DFT results

## Ag₂BeCl₄ (I-42m, #121)
r²SCAN+rVV10 results
magnetic moment: 0.0 μB/atom

## W₂Ir₆B (P-3m1, #164)
r²SCAN results
shear modulus G: 86 GPa
Young's modulus E: 238 GPa

## CuCrO₄ (copper chromate) (Cmcm, #63)
r²SCAN+U results
E_form: -1.4 eV atom⁻¹

## CeNiBC (P4/nmm, #129)
PBEsol with Hubbard-I f levels results
theoretical electronic gap Eg in the Hubbard-I treatment, where it is closed or a 4f state defines it: 0.0 eV

## EuPdP (P6₃/mmc, #194)
r²SCAN results
K0: 90 GPa

## GdReN₃ (P6₃/mmc, #194)
r²SCAN results
magnetic moment: 0.0 μB/atom

## Fe₃Ir (Pm-3m, #221)
r²SCAN results
site magnetic moment (max.): 3.19 μ_B
magnetization: 2.23 T
absolute DOS spin polarization at EF: 65 %
energy gain of the FM state over the most stable alternative spin configuration: 7 meV per magnetic atom

## Hf₂PtAl₃ (P6₃/mmc, #194)
r²SCAN results
remark: the magnetic order is undecided
site magnetic moment (max.): 0.17 μ_B
magnetization: 0.07 T
absolute DOS spin polarization at EF: 11 %
energy gain of the FM state over the most stable alternative spin configuration: 1 meV per magnetic atom

## Rb₂Y₂FeO₅ (P1, #1)
r²SCAN+U results
theoretical smallest direct band-gap energy Eg,dir: 1.47 eV

## LiCr₂F₆ (P4₂nm, #102)
r²SCAN results
theoretical energy band gap: 0.3 eV

## ZrTi₂S₆ (P-31m, #162)
r²SCAN+rVV10 results
ρ: 3.41 g/cm³
E_hull (compound itself excluded from the hull): 18 meV/atom
cohesive energy per atom: 5.40 eV atom⁻¹

## TlInF₄ (Cmcm, #63)
DD-r²SCANH with spin-orbit coupling results
theoretical energy band gap: 6.7 eV

## LiCrVO₆ (I2₁2₁2₁, #24)
the learned potential PET-OMATPES, at its own relaxed structure and not DFT's results
MLFF-relaxed volume: 30.21 Å^3/atom
formation energy E_f from a purely MLIP-based relaxation: -2.035 eV atom⁻¹
MLIP E_hull (MLIP-relaxed structure): 114 meV/atom

## C49 zirconium disilicide
r²SCAN results
E_form: -0.7 eV atom⁻¹
expt.: formation enthalpy -159.4 kJ/mol (orthorhombic, 298 K)

## Na₈Li₂₅F₃₃ (P-1, #2)
r²SCAN+rVV10 results
K0: 39 GPa

## NaCr₂O₄ (C2/m, #12)
GGA-PBE results
E_form: -1.9 eV atom⁻¹